Computed values

Compound; Symmetry; System; Functional; Remark; Result
diffusion of tungsten in bulk ruthenium; -; -; r2SCAN+rVV10; the same calculation in r2SCAN missed its lab check; migration barrier of the pair of substitutional W and a vacancy on Ru sites 2.51 eV
clean Ir(111); -; Al atom (bonded to 3 N, and to Ir of the surface) of intact adsorbed Al(NMe2)3, coverage 0.98 × 10¹⁴ cm⁻²; r2SCAN ΔSCF on r2SCAN+rVV10 geometries; "its lab check passed, but had no case like this; its calibration, in a metal, may not carry over"; core-level Al 2p3/2 binding energy (from the Fermi level, calibrated to one measured line) 72.46 eV
beta-Ga2O3; C2/m; Ir on Ga's site, charge +1, spin 1/2, on the Ga site with 6 O at a mean 2.00 Å, about Cs symmetry, nucleus: Ga with 6 O at 1.92 to 2.10 Å, 3.1 Å from the atom with the most spin, mean of 2 alike; r2SCAN on HSE06 geometries; "the isotropic part lacks core polarization; in a test radical the isotropic part was over 25% off the all-electron value"; "isotropic ⁶⁹Ga hyperfine coupling a -13.0 MHz; axial ⁶⁹Ga hyperfine coupling b (A∥ = a + 2b) 0.41 MHz"
initially bare α-MoO3(010), after adsorbing 7.0 HCl per nm²; -; removal of one surface atom as H2O(g), 1.29 nm² cell; rev-vdW-DF2//r2SCAN+rVV10; "not checked against measurements; a rebuilt layer, which a real surface needn't reach; an upper bound; the slab may be too thin"; removal energy (at the easiest site found, with any ligands taken from the surface) 0.85 eV
monoclinic HfO2(-111) ALD starting surface with 2.3 terminal hydroxyls and 2.3 bridging hydroxyls (OH) per nm²; -; reaction O-H* + Si(OEt)4 → O-Si(OEt)3* + EtOH (first ligand exchange), periodic surface cell, 1.31 nm²; rev-vdW-DF2//r2SCAN+rVV10; "r2SCAN+rVV10 missed its lab check on barriers; the path ends above the lowest product, and the step's own rise may be far lower"; overall barrier (largest rise from any state to a later one, desorption included) 0.77 eV
gaseous Ir(acac)(chd); -; name: (acetylacetonato)(1,3-cyclohexadiene)iridium; binary-encounter-Bethe (BEB) theory on G0W0 levels//ωB97X-D3(BJ); not checked against measurements; "electron-impact ionization rate coefficient (Maxwellian electrons, kT = 2 eV) 2.4e-15 m³/s; electron-impact ionization rate coefficient (Maxwellian electrons, kT = 3 eV) 1.4e-14 m³/s; electron-impact ionization rate coefficient (Maxwellian electrons, kT = 5 eV) 6.9e-14 m³/s; electron-impact ionization rate coefficient (Maxwellian electrons, kT = 10 eV) 3.1e-13 m³/s"
theta-aluminum oxide; -; Hf(Al), charge 0, spin 1/2, on the Al site with 6 O at a mean 1.93 Å, about Cs symmetry, nucleus: Al with 6 O at 1.84 to 2.00 Å, 4.39 Å from the atom with the most spin; PBEsol on HSE06 geometries; the isotropic part lacks core polarization; "isotropic ²⁷Al hyperfine coupling a 47.5 MHz; axial ²⁷Al hyperfine coupling b (A∥ = a + 2b) 1.41 MHz"
c-silicon; -; Fe(i)–Ge(Si) complex, total spin moment of 3 μB in the +1 charge state and 2 μB in the 0 charge state; HISS; the pair isn't bound at some charges; "mass-weighted displacement ΔQ between the charge states (+1/0) 1.08 amu^½ Å; largest displacement of an atom between the charge states (+1/0) 0.10 Å"